Simulation summary

Calculations on intermetallic PdNi2AgSn2 (Cmmm) ((100) in-plane biaxial strain of +0.8%) with r2SCAN+SOC yield an atomic volume of 17.9 Å^3/atom.

With PBEsol, we obtain for Ag2Cu3In (P-62m) an atomic volume of 14.8 Å^3/atom.

With r²SCAN, we obtain for Zn5S2SeTe2 (R3m) an atomic volume of 23.7 Å^3/atom.

With PBEsol, we obtain for intermetallic TiNbAl6 (C2/m) an atomic volume of 15.6 Å^3/atom.